compound & symmetry & theory & result \\
\hline
RuNiSbO6 & P-31c & r2SCAN meta-GGA & bandwidth of spin-wave excitations 42 meV; largest spin-wave velocity 7.1 km s⁻¹ \\
Hf3FeZn2 & Cmmm & r2SCAN meta-GGA & bandwidth of spin-wave excitations 369 meV \\
TaRuCuO6 & Pc & r2SCAN meta-GGA & bandwidth of spin-wave excitations 129 meV; velocity of the slowest spin waves 16 km s⁻¹ \\
Hg2KCs3F9 & P-3m1 & r2SCAN meta-GGA & bandwidth of spin-wave excitations 1150 meV \\
PtCoTi2 & P4/mmm & r2SCAN meta-GGA & bandwidth of spin-wave excitations 253 meV \\
VCuO3 & Im-3 & r2SCAN meta-GGA & bandwidth of spin-wave excitations 475 meV \\
La4Sn2As & I-42d & r2SCAN meta-GGA & bandwidth of spin-wave excitations 183 meV \\
rock-salt manganese(II) oxide & - & r2SCAN meta-GGA & bandwidth of spin-wave excitations 41 meV; largest spin-wave velocity 16 km s⁻¹; velocity of the slowest spin waves 10 km s⁻¹ \\
AlFe6Zr5 & Immm & r2SCAN meta-GGA & bandwidth of spin-wave excitations 803 meV; spin wave stiffness parameter Dsw 939 meV Å²; micromagnetic exchange constant 15 pJ/m \\
Co6Y12Sb & Im-3 & r2SCAN meta-GGA & bandwidth of spin-wave excitations 331 meV \\
Mn2AcO6 & P-31m & r2SCAN meta-GGA & bandwidth of spin-wave excitations 137 meV; spin wave stiffness parameter Dsw 224 meV Å²; micromagnetic exchange constant 3.9 pJ/m \\
CrCs3Cl7 & P2_1/c & r2SCAN meta-GGA & bandwidth of spin-wave excitations 9.8 meV \\
FeZr & Pm-3m & r2SCAN meta-GGA & bandwidth of spin-wave excitations 416 meV; largest spin-wave velocity 65 km s⁻¹ \\